Simulation summary

Calculations on the V$_{O}$-V$_{O}$ complex in monoclinic ZrO$_{2}$ in P2$_{1}$/c (lowest-energy structure taken separately for each charge) with r2SCAN (remark: not checked against measurements) yield an Ω$_{rel}$ for q = -1 with E$_{F}$ at the valence-band maximum of -0.4 Å³ and a V$_{rel}$ (q = -1, E$_{F}$ = CBM) of -0.6 Å³. Calculations on SiO$_{2}$ in P3$_{1}$21 (trigonal α-quartz lattice, 1D strain along the (11-20) plane normal, transverse lattice vectors frozen) with HSE06 on r²SCAN geometries (remark: on a coarse k-mesh that may miss the band edges) yield an E$_{g}$ at the highest stress reached with r2SCAN of 4.38 eV. With scalar-relativistic r²SCAN, we obtain for an isolated pair of neutral Li and Cs atoms (lowest electronic state found, the interaction energy over the bare nuclei's repulsion) (remark: not checked against measurements) a φ(r = 0.1 Å) of 0.460, a φ(r = 0.125 Å) of 0.398, a φ(r = 0.15 Å) of 0.350, a φ(r = 0.2 Å) of 0.276, a φ(r = 0.25 Å) of 0.219 and a φ(r = 0.3 Å) of 0.174. Calculations on interstitial Li next to interstitial O in diamond cubic Si in Fd-3m (charge +1, Cs symmetry) with r2SCAN yield an average O–Si bond length (2 bonds of the defect O, 64-site supercell, single k-point) of 1.643 angstrom, a Li-O bond distance at the defect in the 64-site cell with one k-point of 1.856 angstrom and a total magnetic moment (spin contribution) of 0 Bohr magnetons. Calculations on the loss of one H atom from adsorbed CH$_{3}$C(CH$_{2}$)CH$_{2}$ to the N/Ti-terminated TiN(100) surface, leaving CH$_{3}$C(CH)CH$_{2}$* and H* with harmonic transition-state theory on r²SCAN+rVV10//rev-vdW-DF2 (remark: the same calculation in rev-vdW-DF2 missed its lab check on barriers) yield a log10 k$_{fwd}$ (s⁻¹) at 200 °C of -6.9, a log10 k$_{fwd}$ (s⁻¹) at 300 °C of -3.4, a log10 k$_{fwd}$ (s⁻¹) at 400 °C of -1.0 and a log10 of the backward rate constant in site⁻¹ s⁻¹ at 300 °C and unit coverages of 8.8. Calculations on a Ga atom (bonded to 5 O; 2.41 Å from the defect) at interstitial H (charge +1; as a hydroxyl; nearest metals Ga at 2.4 Å, In at 2.5 Å, In at 2.7 Å, In at 2.9 Å and In at 3.0 Å) in amorphous InGaZnO$_{4}$ with r2SCAN (remark: not checked against measurements; a learned potential made the glass; without the cell's charged background, about 0.2 eV higher per unit of positive charge; with the core hole its sign may differ) yield a Ga 1s binding energy shift in the initial-state approximation, relative to the Ga mean in the pristine film of 0.32 eV and an initial-state contribution to the Ga 1s binding energy shift, referenced to the same atom with no defect present of 0.20 eV. With r2SCAN, we obtain for a Zn atom (bonded to 4 O; 3.98 Å from the defect) at an O vacancy (charge +2; the missing O was bonded to 3 Ga; nearest metals Ga at 2.5 Å, Ga at 2.6 Å, Ga at 2.8 Å, Zn at 3.5 Å and Ga at 3.6 Å) in amorphous In-Ga-Zn oxide (In:Ga:Zn = 1:2:1) (remark: such values missed their lab check; a learned potential made the glass; includes a lasting rearrangement of the glass) a QCC C_Q for Zn-67 of -17.4 MHz and an asymmetry parameter η of the electric field gradient tensor of 0.78. Calculations on MoO2Cl2 adsorbed on AlN(0001) with 0.75 ML NH$_{2}$ + 0.25 ML NH$_{3}$ on the surface Al atoms (slab cell with a surface area of 1.00 nm²) with r²SCAN+rVV10 (remark: not checked against measurements; includes a surface proton's move; the polar slab has an unscreened field) yield an E$_{ads}$ of the molecule (negative = bound) of -0.87 eV.